DFT results

PbCs4O4 (P21/c, No. 14) was studied in r²SCAN+rVV10, where its gap slope with pressure equals 107 meV/GPa, its computed gap slope with log volume equals -2.78 eV, its computed least direct gap slope with log volume equals -2.78 eV and its hydrostatic bulk modulus equals 25.9 GPa.
Within r²SCAN+rVV10, KCs2SbBr6 (P21/c, No. 14) is found to have a mean Bader charge (Cs) of 0.86 e, a mean Bader charge (K) of 0.83 e, a mean Bader charge (Sb) of 1.46 e and a mean Bader charge (Br) of -0.67 e.
VTi2B4 (Immm, No. 71) was studied in r²SCAN, where its quadrupole coupling size (V) equals 4.64 MHz and its highest NQR line (V) equals 0.913 MHz.
Within r²SCAN, Nb12Sn3As (Pmmm) is found to have an electrons per atom (filled shells, As 4s) of 1.5, a band centre from the Fermi level (filled shells, As 4s) of -11.97 eV, an electrons per atom (filled shells, As 4p) of 3.5 and a band centre from the Fermi level (filled shells, As 4p) of -4.36 eV.
Within r²SCAN, Cu12Ge3Si (P4/mmm, No. 123) is found to have a resistivity times mean free path along worst axis of 8.47 ×10⁻¹⁶ Ω m².
Within r²SCAN, SrCaGe3 (Cmcm) is found to have an interband ε2 (3 eV) of 13 and an interband ε2 (5 eV) of 6.7.
MgTeO4 (Pbcn, No. 60) was studied in r²SCAN, where its energy of formation equals -1.7 eV/atom.
Within r²SCAN+rVV10, C12H13NO8 (P-1, No. 2) is found to have a mean Bader charge (C) of 0.60 e, a mean Bader charge (H) of 0.30 e, a mean Bader charge (O) of -1.24 e and a mean Bader charge (N) of -1.13 e.
RuMnSrAs2 (I-4m2, No. 119) was studied in r²SCAN, where its net moment equals 0.0 μB/atom.
Within r²SCAN+rVV10, TbSrNaCl6 (P-31c, No. 163) is found to have a hole mass (in the ab plane) of 16 m_e and a hole mass (along c) of 1.8 m_e.
Within r²SCAN, Na2BaRuF8 (P2/m) is found to have an electron density of states mass of 30 m_e, an effective density of conduction states at 300 K of 4.2e+21 per cm³, a distance to the next conduction band of its spin of 0.04 eV, a hole mass of 16 m_e, a hole density of states mass of 16 m_e and an effective density of valence states at 300 K of 1.6e+21 per cm³.
Within r²SCAN, In4MgLaO8 (R3m, No. 160) is found to have a shear modulus of 35.0 GPa, a Young's modulus of 96.8 GPa, a Poisson ratio of 0.38, a density of 6.27 g/cm³, a hydrostatic bulk modulus of 136 GPa and a universal anisotropy index of 0.67.
Within r²SCAN, Ni5Mg2Si4 (Fmmm, No. 69) is found to have a resistivity times mean free path along worst axis of 31.2 ×10⁻¹⁶ Ω m².
Within r²SCAN+rVV10, C14H10O2 (P-1, No. 2) is found to have a volume of 9 Å³/atom.
Within r²SCAN+rVV10, cadmium(II) telluride (P63/m, No. 176) is found to have a distance to the next valence band of 0.13 eV.
Bi3Sc6Sb2Te (C2/m, No. 12) was studied in r²SCAN+rVV10, where its resistivity times mean free path along worst axis equals 36.9 ×10⁻¹⁶ Ω m².
Within r²SCAN+rVV10, AcCdKCl6 (P-31c, No. 163) is found to have an energy above hull of 107 meV/atom, a cohesive energy of 3.77 eV/atom, a density of 3.43 g/cm³ and a formation energy with spin-orbit coupling of -2.217 eV/atom.
NbSr2TlO6 (P21/c, No. 14) was studied in r²SCAN, where its volume equals 14 Å³/atom.
MnTa4C2S4 (P2/m) was studied in r²SCAN, where its nearest neighbours (Ta–C) equals 2.19 Å and its nearest neighbours (Mn–S) equals 2.50 Å.
Within r²SCAN, Au2La (P6/mmm, No. 191) is found to have a wavelength (dip in reflectance) of 400 nm and a reflectance (dip in reflectance) of 21 %.
Co2MgSc6 (Immm, No. 71) was studied in r²SCAN, where its mean Bader basin volume (Sc) equals 16.2 Å³, its mean Bader basin volume (Mg) equals 28.5 Å³ and its mean Bader basin volume (Co) equals 29.4 Å³.
Within r²SCAN, InTl3Na4O8 (R-3m, No. 166) is found to have an electron mass (in the ab plane) of 0.27 m_e and an electron mass (along c) of 0.31 m_e.
Pu2N2F (C2/m, No. 12) was studied in r²SCAN, where its net moment equals 1.8 μB/atom.
ZnAg2F4 (Pbam, No. 55) was studied in r²SCAN, where its mean Bader charge (Ag) equals 0.76 e, its mean Bader charge (Zn) equals 1.50 e and its mean Bader charge (F) equals -0.76 e.